Simulation summary

r2SCAN gives ZrFe4Si2 in P42/mnm a total magnetic moment per atom of 1.31 μ_B/atom.
PBEsol gives the (100) surface of MoCo3Ni4 in I4/mmm (8.7 Å film) a total magnetic moment per atom of 0.63 μ_B/atom.
r2SCAN gives a (10-11)-oriented Co8V5 surface in R-3m, no. 166 (thickness t = 3.9 Å) (remark: doubtful) a total magnetic moment per atom of 0.63 μ_B/atom.
PBEsol predicts that a (100)-oriented Ru2USi2 surface in I4/mmm, no. 139 (thickness t = 4.1 Å) (remark: not the ground state) has a total magnetic moment per atom of 0.39 μ_B/atom.
vdW-DF2 gives CoIr3Ni3Ru5 in Imm2, no. 44 a total magnetic moment per atom of 0.13 μ_B/atom.
HISS gives a (010)-oriented Cu2LaF6 surface in C2/m, no. 12 (thickness t = 6.1 Å) a total magnetic moment per atom of 0.11 μ_B/atom.
HSE06 gives a (100)-oriented CuEuOSe surface in P4/nmm, no. 129 (thickness t = 3.9 Å) a total magnetic moment per atom of 1.53 μ_B/atom.
PBEsol predicts that a (001)-oriented Co2CuAs2O8 surface in P-1, no. 2 (thickness t = 12.4 Å) has a total magnetic moment per atom of 0.54 μ_B/atom.
HISS predicts that a (010) film of Sr2FeTaO6 (about 11 Å thick, with S for the outermost O) (remark: doubtful: the result may owe much to the strain of another method's geometry) has a total magnetic moment per atom of 0.40 μ_B/atom.
HSE06 predicts that In4MnMgSe8 in R3m, no. 160 has a total magnetic moment per atom of 0.36 μ_B/atom.
PBEsol predicts that GaNiTlF6 in P312, no. 149 has a total magnetic moment per atom of 0.22 μ_B/atom.
HSE03 gives Sn3V2S10 in C2/m, no. 12 a total magnetic moment per atom of 0.13 μ_B/atom.
SCAN predicts that MnLiNaBr2Cl2 in Pm, no. 6 has a total magnetic moment per atom of 0.71 μ_B/atom.
PBEsol predicts that the (010) surface of MnRh6Al5 in Cmmm (6.3 Å film) has a total magnetic moment per atom of 0.36 μ_B/atom.
HISS gives AuNiPd2 in R-3m, no. 166 (remark: doubtful: the cells may be in different spin or electronic states, so their differences needn't come from the stated change) a total magnetic moment per atom of 0.45 μ_B/atom.
LDA gives Tl3Eu in Pm-3m, no. 221 a total magnetic moment per atom of 1.75 μ_B/atom.
r2SCAN gives Pt2NiCo in P-1, no. 2 a total magnetic moment per atom of 0.91 μ_B/atom.
TM gives a (10-10) slab of PdCo (~9 Å thick ({211} of the parent cubic lattice)) a total magnetic moment per atom of 1.07 μ_B/atom.
PBEsol+U gives Mg4VO5 in I4/m (remark: not the ground state) a total magnetic moment per atom of 0.30 μ_B/atom.
PBEsol gives the (11-20) surface of TaVCrC2 in R3m (7.4 Å film) a total magnetic moment per atom of 0.17 μ_B/atom.
AM05 predicts that a (11-20)-oriented Cu3NiCo surface in R3m, no. 160 (thickness t = 7.4 Å) has a total magnetic moment per atom of 0.38 μ_B/atom.
r2SCAN predicts that a (001)-oriented Pd8MnV2 surface in C2/m, no. 12 (thickness t = 11.7 Å) has a total magnetic moment per atom of 0.79 μ_B/atom.
HSE12s predicts that CePd2Al7In in Cm has a total magnetic moment per atom of 0.09 μ_B/atom.
HSE03 gives CdCuGd in P-62m, no. 189 a total magnetic moment per atom of 2.53 μ_B/atom.
r2SCAN gives a (11-20)-oriented Cu2AgCo3 surface in P3m1, no. 156 (thickness t = 7.7 Å) a total magnetic moment per atom of 0.96 μ_B/atom.
HSE06 gives a (110)-oriented Zn3Ni7 surface in C2/m, no. 12 (thickness t = 10.3 Å) a total magnetic moment per atom of 0.39 μ_B/atom.
HSE06 gives AlTiBr5Cl in P1, no. 1 a total magnetic moment per atom of 0.12 μ_B/atom.
r2SCAN predicts that Ir2Sr2Ba2O9 in P-3m1, no. 164 has a total magnetic moment per atom of 0.27 μ_B/atom.
r²SCAN+D3(BJ) predicts that an atomically thin sheet of MoMgF6 in C2/m, no. 12 (1-layer slab) has a total magnetic moment per atom of 0.25 μ_B/atom.
PBEsol predicts that a (100)-oriented double perovskite strontium copper tungstate surface (thickness t = 8.0 Å) has a total magnetic moment per atom of 0.09 μ_B/atom.
r2SCAN predicts that a (101)-oriented FeMn2B2 surface in P4/mbm, no. 127 (thickness t = 7.7 Å) has a total magnetic moment per atom of 1.45 μ_B/atom.
HSE06 gives Ni7Pd3Fe2 in Cmmm, no. 65 a total magnetic moment per atom of 1.15 μ_B/atom.